{"formula": "sapphire (Al2O3)", "case": "pair made of a Si dopant on an Al site and a Hf dopant on an Al site, energetically preferred configuration in each charge state", "xc": "HSE06 hybrid DFT", "remark": "not checked against measurements", "relaxation volume (charge state -2, electron reservoir at the VBM) [Å³]": 26.4, "charge-state -2 relaxation volume, Fermi level pinned to the conduction band edge [Å³]": 10.0, "rate of change of the formation energy with equibiaxial tensile strain in (001), charge -2, Fermi level at the top of the valence band [meV/%]": -1062, "strain derivative of the defect formation energy under uniaxial tension along [100], charge state -2, Fermi level at the VBM [meV/%]": -372}
{"formula": "4H-SiC", "sg": "P63mc", "case": "pair made of a B dopant on a Si site and an Al dopant on a Si site, energetically preferred configuration in each charge state", "xc": "r2SCAN meta-GGA", "remark": "not checked against measurements", "relaxation volume (charge state -1, electron reservoir at the VBM) [Å³]": -0.1, "charge-state -1 relaxation volume, Fermi level pinned to the conduction band edge [Å³]": -0.5, "rate of change of the formation energy with equibiaxial tensile strain in (001), charge -1, Fermi level at the top of the valence band [meV/%]": 13, "strain derivative of the defect formation energy for uniaxial stress along [100] (tensile strain positive), charge state -1, E_F at the VBM, minimum over defect orientations [meV/%]": -8, "upper limit over orientations of the formation energy vs. tensile strain slope, uniaxial stress along [100], charge -1, Fermi energy at the valence band edge [meV/%]": 33}
{"formula": "hafnium zirconium oxide (HfZrO4)", "sg": "Pc", "case": "pair made of the O vacancy and an Y dopant on a Hf site, ordered phase of the alloy, minimum-energy defect configuration at each q", "xc": "HSE06 hybrid DFT", "remark": "not checked against measurements", "relaxation volume (charge state -1, electron reservoir at the VBM) [Å³]": 5.0, "charge-state -1 relaxation volume, Fermi level pinned to the conduction band edge [Å³]": 3.3, "rate of change of the formation energy with equibiaxial tensile strain in (001), charge -1, Fermi level at the top of the valence band [meV/%]": -99, "strain derivative of the defect formation energy under uniaxial tension along [100], charge state -1, Fermi level at the VBM [meV/%]": 1}
{"formula": "Si", "case": "pair made of interstitial H and S on a lattice site, energetically preferred configuration in each charge state", "xc": "HSE06 hybrid DFT", "relaxation volume (charge state +1, electron reservoir at the VBM) [Å³]": 5.0, "charge-state +1 relaxation volume, Fermi level pinned to the conduction band edge [Å³]": 2.2, "rate of change of the formation energy with equibiaxial tensile strain in (001), charge +1, Fermi level at the top of the valence band [meV/%]": -39, "strain derivative of the defect formation energy for uniaxial stress along [110] (tensile strain positive), charge state +1, E_F at the VBM, minimum over defect orientations [meV/%]": -42, "upper limit over orientations of the formation energy vs. tensile strain slope, uniaxial stress along [110], charge +1, Fermi energy at the valence band edge [meV/%]": 6}